the aqueous oxidation of the Si-Ge bond of SiH2(GeH3)-GeH3 (a cluster model of SiGe) by H2O2, 4 further explicit waters, etchant at 1 mol/L, one-step oxidation by r2SCAN-D4/SMD//B3LYP-D4 (remark: this method missed its lab check; ωB97M-V's barriers for Ge and SiGe are far above those from measured etch rates) → free energy of activation ΔG_act (25 °C, max. rise from reactants or any prior minimum) 82.4 kJ mol⁻¹, decadic logarithm of the Eyring–Polanyi rate per bond in s⁻¹ at 25 °C with etchant at 1 mol dm⁻³ -1.6
aqueous-phase scission of the germanium–silicon bond in Ge(SiH3)2(OH)-SiH3 (a molecular model for SiGe) by the NH2O⁻ ion, extra explicit waters: 3, etchant: 1 M, mechanism: associative by r2SCAN-D4/SMD//B3LYP-D4 (remark: this method missed its lab check; ωB97M-V's barriers for Ge and SiGe are far above those from measured etch rates) → free energy of activation ΔG_act (25 °C, max. rise from reactants or any prior minimum) 96.1 kJ mol⁻¹, decadic logarithm of the Eyring–Polanyi rate per bond in s⁻¹ at 25 °C with etchant at 1 mol dm⁻³ -4.0
Si-H bond oxidation by H2O2 with F⁻ ions in aqueous solution, Si(GeH3)3-H cluster model of SiGe, 3 additional explicit waters, 1 M preassociated etchant, alternative (not the lowest) path, multistep oxidation by LC-ωPBE-D3(BJ)/SMD//B3LYP-D4 (remark: this method missed its lab check) → free energy of activation ΔG_act (25 °C, max. rise from reactants or any prior minimum) 158.2 kJ mol⁻¹
Si nitride Si-N bond cleavage by OH⁻ (SiF3-NHSi(NH2)3 cluster, aqueous phase), associative alternative to the lowest reaction path identified, at 1 M etchant with 3 more explicit waters by r2SCAN-D4/SMD//B3LYP-D4 (remark: this method missed its lab check; ωB97M-V's Si-N barriers are far below those from measured etch rates) → free energy of activation ΔG_act (25 °C, max. rise from reactants or any prior minimum) 52.0 kJ mol⁻¹
wet chemical oxidation of the Ge-Si bond in SiGe (cluster model GeH3-SiH3) by ClO⁻ in water, with 3 more explicit water molecules and 1 mol dm⁻³ etchant, oxidation in more than one step, not the most favourable route found by DLPNO-CCSD(T)/CBS//B3LYP-D4 plus ωB97M-V/SMD solvation (remark: this method missed its lab check; the vibrations don't confirm a saddle; only the oxidant's O transfer was searched, and its Cl transfer may be much faster; ωB97M-V's barriers for Ge and SiGe are far above those from measured etch rates) → free energy of activation ΔG_act (25 °C, max. rise from reactants or any prior minimum) 61.2 kJ mol⁻¹
aqueous H2O2 oxidation, with HCl participating, of the Ge–Si bond in a cluster mimicking SiGe (Ge(SiH3)2(OH)-SiH3), 3 additional explicit water molecules, 1 M preassociated etchant, stepwise oxidation by LC-ωPBE-D3(BJ)/SMD//B3LYP-D4 (remark: this method missed its lab check; ωB97M-V's barriers for Ge and SiGe are far above those from measured etch rates) → free energy of activation ΔG_act (25 °C, max. rise from reactants or any prior minimum) 116.6 kJ mol⁻¹, per-bond log10 TST rate (rate in s⁻¹) for 1 M preassociated etchant at T = 25 °C -7.6
the aqueous cleavage of the Si-N bond of Si(NH2)F2-N(SiH3)2 (a cluster model of silicon nitride) by HO2⁻ (keeping its O-O bond), 3 further explicit waters, etchant at 1 mol/L, an alternative to the lowest path found, associative path by ωB97M-V/C-PCM//B3LYP-D4 (remark: this method missed its lab check; rough, as a constrained structure stands in for a saddle; ωB97M-V's Si-N barriers are far below those from measured etch rates) → free energy of activation ΔG_act (25 °C, max. rise from reactants or any prior minimum) 56.9 kJ mol⁻¹
Si–N bond cleavage by F⁻ in the silicon nitride cluster model Si(NH2)3-NH2 in aqueous solution, associative path, 1 extra explicit water, 1 M etchant by DLPNO-CCSD(T)/CBS//B3LYP-D4 plus ωB97M-V/SMD solvation (remark: this method missed its lab check; with so few waters the barrier may be far off; ωB97M-V's Si-N barriers are far below those from measured etch rates) → free energy of activation ΔG_act (25 °C, max. rise from reactants or any prior minimum) 54.7 kJ mol⁻¹, decadic logarithm of the Eyring–Polanyi rate per bond in s⁻¹ at 25 °C with etchant at 1 mol dm⁻³ 3.2
breaking of the gallium–oxygen bond by HCl in water in the Ga(OH)2(H2O)–OZn(OH)(H2O)2 cluster model of indium, gallium, zinc or tin oxide (for example IGZO or ITO), microsolvated by 3 additional H2O, c(preassociated etchant) = 1 mol/L, entering ligand first adds to the metal center by LC-ωPBE-D3(BJ)/SMD//B3LYP-D4 (remark: this method missed its lab check; the metal has fewer neighbors than in many solids, so may react far more easily than its film; the metal may hold too few waters; ωB97M-V's barriers on metals are below measured ones; forms with a further bridge, which can be much lower, were left out) → free energy of activation ΔG_act (25 °C, max. rise from reactants or any prior minimum) 47.6 kJ mol⁻¹, per-bond log10 TST rate (rate in s⁻¹) for 1 M preassociated etchant at T = 25 °C 4.5
wet-etch step in which the Ge-O bond of the SiGe oxide model Ge(OH)3-OSiH3 is acid-hydrolyzed with aqueous H3O⁺, no additional explicit H2O molecules, 1 mol/L etchant, associative route by LC-ωPBE-D3(BJ)/SMD//B3LYP-D4 (remark: this method missed its lab check; with so few waters the barrier may be far off) → free energy of activation ΔG_act (25 °C, max. rise from reactants or any prior minimum) 60.7 kJ mol⁻¹, decadic logarithm of the Eyring–Polanyi rate per bond in s⁻¹ at 25 °C with etchant at 1 mol dm⁻³ 2.2
HO2⁻-driven Si-O bond cleavage in water of the low-k OSG cluster model Si(CH3)2(OH)-OSiH3, with HO2⁻ keeping its O-O bond, extra explicit waters: 3, etchant: 1 M, mechanism: associative by PBE0-D3(BJ)/SMD//B3LYP-D4 (remark: this method missed its lab check) → free energy of activation ΔG_act (25 °C, max. rise from reactants or any prior minimum) 66.8 kJ mol⁻¹, decadic logarithm of the Eyring–Polanyi rate per bond in s⁻¹ at 25 °C with etchant at 1 mol dm⁻³ 1.1
aqueous cleavage of the B-O bond of [B(OH)F2-OSiH3]⁻ (a cluster model of borosilicate glass) by HF with H3O⁺, 3 more H2O in the explicit shell, preassociated etchant at 1 mol/L, dissociative (bond breaks first) by LC-ωPBE-D3(BJ)/SMD//B3LYP-D4 (remark: this method missed its lab check) → free energy of activation ΔG_act (25 °C, max. rise from reactants or any prior minimum) 60.2 kJ mol⁻¹, per-bond log10 TST rate (rate in s⁻¹) for 1 M preassociated etchant at T = 25 °C 2.3
aqueous cleavage of the Si-O bond of Si(OH)3-OSi(CH3)3 (a cluster model of a silylated oxide or low-k film) by HF with H3O⁺, 3 additional explicit water molecules, 1 M preassociated etchant, alternative associative pathway, not the lowest path found by LC-ωPBE-D3(BJ)/SMD//B3LYP-D4 (remark: this method missed its lab check) → free energy of activation ΔG_act (25 °C, max. rise from reactants or any prior minimum) 77.0 kJ mol⁻¹
aqueous-phase H2O2/HF oxidation of the Si–Si bond in a SiH(SiH3)(OH)-SiH3 cluster representing silicon, 3 extra explicit H2O, preassociated etchant at 1 mol/L, concerted oxidation by PBE0-D3(BJ)/SMD//B3LYP-D4 (remark: this method missed its lab check) → free energy of activation ΔG_act (25 °C, max. rise from reactants or any prior minimum) 86.9 kJ mol⁻¹, per-bond log10 TST rate (rate in s⁻¹) for 1 M preassociated etchant at T = 25 °C -2.4
Hf(OH)3–OHf(OH)3 + H3O⁺(aq) (Hf–O acid hydrolysis, HfO2 cluster model), 2 more waters included explicitly, 1 mol dm⁻³ etchant, proceeds by hydrolysis by ωB97M-V/SMD//B3LYP-D4 (remark: this method missed its lab check; the metal has fewer neighbors than in many solids, so may react far more easily than its film; the metal may hold too few waters; ωB97M-V's barriers on metals are below measured ones; forms with a further bridge, which can be much lower, were left out) → free energy of activation ΔG_act (25 °C, max. rise from reactants or any prior minimum) 54.7 kJ mol⁻¹, decadic logarithm of the Eyring–Polanyi rate per bond in s⁻¹ at 25 °C with etchant at 1 mol dm⁻³ 3.2
the aqueous cleavage of the Nb-O bond of NbO(OH)2-ONbO(OH)2 (a cluster model of Nb2O5) by HF2⁻, 3 further explicit waters, etchant at 1 mol/L, an alternative to the lowest path found, a path on which the metal first binds the new group by LC-ωPBE-D3(BJ)/SMD//B3LYP-D4 (remark: this method missed its lab check; rough, as a constrained structure stands in for a saddle; the metal has fewer neighbors than in many solids, so may react far more easily than its film; the metal may hold too few waters; ωB97M-V's barriers on metals are below measured ones; forms with a further bridge, which can be much lower, were left out) → free energy of activation ΔG_act (25 °C, max. rise from reactants or any prior minimum) 53.1 kJ mol⁻¹
aqueous-phase Ti–O bond breaking by the HF2⁻ anion in titanium silicate modeled by the TiF3-OSi(OH)3 cluster, 3 additional explicit water molecules, 1 M etchant, pathway in which the metal first binds the incoming group by PBE0-D3(BJ)/SMD//B3LYP-D4 (remark: this method missed its lab check; the metal has fewer neighbors than in many solids, so may react far more easily than its film; the metal may hold too few waters; ωB97M-V's barriers on metals are below measured ones; forms with a further bridge, which can be much lower, were left out) → free energy of activation ΔG_act (25 °C, max. rise from reactants or any prior minimum) 32.4 kJ mol⁻¹, decadic logarithm of the Eyring–Polanyi rate per bond in s⁻¹ at 25 °C with etchant at 1 mol dm⁻³ 7.1
aqueous-phase scission of the germanium–oxygen bond in Ge(SiH3)3-OH (a molecular model for SiGe) by HCl, with 3 extra water molecules treated explicitly, 1 mol L⁻¹ preassembled etchant, via an associative pathway by LC-ωPBE-D3(BJ)/SMD//B3LYP-D4 (remark: this method missed its lab check) → free energy of activation ΔG_act (25 °C, max. rise from reactants or any prior minimum) 24.4 kJ mol⁻¹, per-bond log10 TST rate (rate in s⁻¹) for 1 M preassociated etchant at T = 25 °C 8.5
Si nitride Si-N bond cleavage by H2F3⁻ (Si(NH2)2(OH)-N(SiH3)2 cluster, aqueous phase), associative alternative to the lowest reaction path identified, at 1 M etchant with 3 more explicit waters by ωB97M-V/C-PCM//B3LYP-D4 (remark: this method missed its lab check; the vibrations don't confirm a saddle; ωB97M-V's Si-N barriers are far below those from measured etch rates) → free energy of activation ΔG_act (25 °C, max. rise from reactants or any prior minimum) 86.4 kJ mol⁻¹
the aqueous cleavage of the Si-O bond of Si(CH3)(OH)2-OSiH3 (a cluster model of a low-k organosilicate) by H3PO4, 2 further explicit waters, etchant at 1 mol/L, associative path by r2SCAN-D4/SMD//B3LYP-D4 (remark: this method missed its lab check) → free energy of activation ΔG_act (25 °C, max. rise from reactants or any prior minimum) 71.9 kJ mol⁻¹, decadic logarithm of the Eyring–Polanyi rate per bond in s⁻¹ at 25 °C with etchant at 1 mol dm⁻³ 0.2
the aqueous cleavage of the Si-Si bond of Si(OH)3-SiH(SiH3)2 (a cluster model of silicon) by HF, 3 further explicit waters, etchant at 1 mol/L, associative path by PBE0-D3(BJ)/SMD//B3LYP-D4 (remark: this method missed its lab check) → free energy of activation ΔG_act (25 °C, max. rise from reactants or any prior minimum) 60.7 kJ mol⁻¹, decadic logarithm of the Eyring–Polanyi rate per bond in s⁻¹ at 25 °C with etchant at 1 mol dm⁻³ 2.2
the aqueous cleavage of the Ge-O bond of Ge(GeH3)2(OH)-OGeH3 (a cluster model of germanium's native oxide) by HF, 3 further explicit waters, etchant at 1 mol/L, associative path by LC-ωPBE-D3(BJ)/SMD//B3LYP-D4 (remark: this method missed its lab check) → free energy of activation ΔG_act (25 °C, max. rise from reactants or any prior minimum) 51.9 kJ mol⁻¹, decadic logarithm of the Eyring–Polanyi rate per bond in s⁻¹ at 25 °C with etchant at 1 mol dm⁻³ 3.7
aqueous-phase H2SO5 oxidation of the Si(SiH3)2F-SiH3 cluster model of Si at its Si-Si bond, 3 more H2O in the explicit shell, preassociated etchant at 1 mol/L, alternative to the lowest route, oxidation in one elementary step by LC-ωPBE-D3(BJ)/SMD//B3LYP-D4 (remark: this method missed its lab check) → free energy of activation ΔG_act (25 °C, max. rise from reactants or any prior minimum) 123.3 kJ mol⁻¹
the aqueous cleavage of the Si-N bond of Si(NH2)F2-N(SiH3)2 (a cluster model of silicon nitride) by OH⁻ with N(CH3)4⁺, 3 further explicit waters, etchant at 1 mol/L, its parts already together, associative path by ωB97M-V/C-PCM//B3LYP-D4 (remark: this method missed its lab check; ωB97M-V's Si-N barriers are far below those from measured etch rates) → free energy of activation ΔG_act (25 °C, max. rise from reactants or any prior minimum) 76.5 kJ mol⁻¹, per-bond log10 TST rate (rate in s⁻¹) for 1 M preassociated etchant at T = 25 °C -0.6
HF-mediated Ge–O cleavage of Ge(OH)3-OSiH3 in water (cluster model for the oxide of SiGe), associative alternative to the lowest reaction path identified, at 1 M etchant with 4 more explicit waters by ωB97M-V/SMD//B3LYP-D4 (remark: this method missed its lab check) → free energy of activation ΔG_act (25 °C, max. rise from reactants or any prior minimum) 38.9 kJ mol⁻¹
oxidation of the germanium–hydrogen bond of GeH3-H with H2SO5 in aqueous medium, 3 extra explicit H2O, preassociated etchant at 1 mol/L, concerted oxidation by r2SCAN-D4/SMD//B3LYP-D4 (remark: this method missed its lab check; B3LYP-D4 and ωB97M-V disagree, so the saddle may be misplaced; ωB97M-V's barriers for Ge and SiGe are far above those from measured etch rates) → free energy of activation ΔG_act (25 °C, max. rise from reactants or any prior minimum) 65.8 kJ mol⁻¹, per-bond log10 TST rate (rate in s⁻¹) for 1 M preassociated etchant at T = 25 °C 1.3
W–N bond breaking by acid (H3O⁺) hydrolysis at an oxidized tungsten nitride surface in water (cluster model: WO2(OH)-NHWO2OH), 3 more waters included explicitly, 1 mol dm⁻³ etchant, proceeds by hydrolysis by PBE0-D3(BJ)/SMD//B3LYP-D4 (remark: this method missed its lab check; the metal has fewer neighbors than in many solids, so may react far more easily than its film; the metal may hold too few waters; ωB97M-V's barriers on metals are below measured ones; forms with a further bridge, which can be much lower, were left out) → free energy of activation ΔG_act (25 °C, max. rise from reactants or any prior minimum) 37.4 kJ mol⁻¹, decadic logarithm of the Eyring–Polanyi rate per bond in s⁻¹ at 25 °C with etchant at 1 mol dm⁻³ 6.2
aqueous-phase scission of the silicon–oxygen bond in SiF3-OSiH3 (a molecular model for SiO2) by HF, extra explicit waters: 6, etchant: 1 M, mechanism: associative by ωB97M-V/SMD//B3LYP-D4 (remark: this method missed its lab check; rough, as its top isn't a saddle) → free energy of activation ΔG_act (25 °C, max. rise from reactants or any prior minimum) 31.9 kJ mol⁻¹, decadic logarithm of the Eyring–Polanyi rate per bond in s⁻¹ at 25 °C with etchant at 1 mol dm⁻³ 7.2, decimal logarithm of the second-order Eyring rate coefficient per bond in dm³ mol⁻¹ s⁻¹ at 25 °C and infinite dilution 7.2
aqueous oxidation of the Si-Sb bond of SiH2(OH)-SbH2 (a cluster model of antimony-doped silicon) by H2O2 with HF, 3 additional explicit waters, 1 M preassociated etchant, alternative (not the lowest) path, multistep oxidation by r2SCAN-D4/SMD//B3LYP-D4 (remark: this method missed its lab check) → free energy of activation ΔG_act (25 °C, max. rise from reactants or any prior minimum) 59.3 kJ mol⁻¹
aqueous cleavage of the Si-Ge bond of Si(OH)-Ge at a corner of a ten-atom cage cut from silicon and capped with H, as on a (111) face, with Si elsewhere (a cluster model of SiGe) by HF, extra explicit waters: 3, etchant: 1 M, mechanism: associative by LC-ωPBE-D3(BJ)/SMD//B3LYP-D4 (remark: this method missed its lab check; rough, as its top isn't a saddle; ωB97M-V's barriers for Ge and SiGe are far above those from measured etch rates) → free energy of activation ΔG_act (25 °C, max. rise from reactants or any prior minimum) 88.6 kJ mol⁻¹, decadic logarithm of the Eyring–Polanyi rate per bond in s⁻¹ at 25 °C with etchant at 1 mol dm⁻³ -2.7
splitting of the silicon model compound Si(SiH3)(OH)2-SiH3 at the Si-Si bond by HF in water, extra explicit waters: 6, etchant: 1 M, mechanism: associative by r2SCAN-D4/SMD//B3LYP-D4 (remark: this method missed its lab check; rough, as its top isn't a saddle) → free energy of activation ΔG_act (25 °C, max. rise from reactants or any prior minimum) 62.9 kJ mol⁻¹, decadic logarithm of the Eyring–Polanyi rate per bond in s⁻¹ at 25 °C with etchant at 1 mol dm⁻³ 1.8
wet-chemical oxidation of the Ge-Ge bond in a Ge(GeH3)2(OH)-GeH3 cluster representing germanium by aqueous PAA (peracetic acid), 3 additional explicit water molecules, 1 M etchant, single-step oxidation by LC-ωPBE-D3(BJ)/SMD//B3LYP-D4 (remark: this method missed its lab check; ωB97M-V's barriers for Ge and SiGe are far above those from measured etch rates) → free energy of activation ΔG_act (25 °C, max. rise from reactants or any prior minimum) 140.2 kJ mol⁻¹, decadic logarithm of the Eyring–Polanyi rate per bond in s⁻¹ at 25 °C with etchant at 1 mol dm⁻³ -11.8